{"compound": "short-circuited metal-insulator-metal stack (metal: Mo(110), insulator: wurtzite Al0.67Sc0.33N(0001))", "system": "8 cation planes thick, ordered alloy with zigzag chains of the rarer cation, bcc Mo strained to fit the film, abrupt single-domain model, polarized from bottom to top, with one N vacancy in the layer of cation plane 2 from the bottom, one per 83 Å², neutral cell", "method": "r2SCAN+rVV10", "remark": "not checked against measurements", "distance of the closest scandium atom from the vacancy site in the optimised geometry [Å]": 2.08, "distance of the closest nitrogen atom from the vacancy site in the optimised geometry [Å]": 2.73, "distance of the closest aluminum atom from the vacancy site in the optimised geometry [Å]": 1.84}